Calculated properties

crystal & symmetry & functional & shear modulus [GPa] & Young's modulus [GPa] \\
\hline
Rb$_{4}$Ga$_{4}$Ge$_{19}$ & P$\bar{4}$3n, #218 & r2SCAN & 46 & 109 \\
BaAg$_{2}$SnTe$_{4}$ & I222, #23 & r2SCAN+rVV10 & 12 & 32 \\
RbBiMo$_{2}$O$_{8}$ & P$\bar{3}$m1, #164 & r2SCAN & 11 & 29 \\
La$_{3}$Y$_{9}$Sc$_{7}$Ga$_{12}$SbO$_{48}$ & R3, #146 & r2SCAN & 74 & 191 \\
LiAlSiS$_{4}$ & C222$_{1}$, #20 & r2SCAN+rVV10 & 18 & 47 \\
Ge$_{3}$Si & P$\bar{4}$m2, #115 & r2SCAN & 60 & 142 \\
K4CaCu2O4 & P41212 & r2SCAN+U & 9 & 25 \\
Zr$_{3}$Pb & Pm$\bar{3}$m, #221 & r2SCAN+rVV10 & 35 & 93 \\
Mn$_{2}$SnS$_{4}$ & Cmmm, #65 & r2SCAN & 37 & 91 \\
RaAu & Cmcm, #63 & r2SCAN & 13 & 34 \\
tetragonal zircon BiVO$_{4}$ & I4$_{1}$/amd, #141 & r2SCAN+U & 38 & 103 \\
K$_{2}$ZnSb & R3m, #160 & r2SCAN & 7 & 18 \\
TiW7 & P4/mmm & r2SCAN & 134 & 348 \\
TiSn$_{7}$O$_{16}$ & Immm, #71 & r2SCAN & 100 & 259 \\
Ba$_{5}$B$_{4}$O$_{10}$F$_{2}$ & C2/c, #15 & r2SCAN & 26 & 69 \\
Nb$_{2}$Co$_{2}$InSb & P$\bar{4}$m2, #115 & r2SCAN+rVV10 & 84 & 217 \\
BaCdSiS$_{4}$ & Ama2, #40 & PBEsol & 17 & 44 \\
CaNiGa3 & Pm-3m & r2SCAN & 32 & 84 \\
Mg7Ga3 & P63mc & r2SCAN & 17 & 46 \\
MgS & P63mc & r2SCAN & 21 & 57 \\
Ta$_{9}$IrSb$_{2}$ & I4/mmm, #139 & r2SCAN+rVV10 & 73 & 196 \\
Zn$_{2}$ZrTiN$_{4}$ & Pmc2$_{1}$, #26 & r2SCAN & 53 & 143 \\
Mn$_{5}$FeBi$_{6}$ & R$\bar{3}$, #148 & r2SCAN & 27 & 69 \\
MgSnF6 & R-3 & r2SCAN & 31 & 63 \\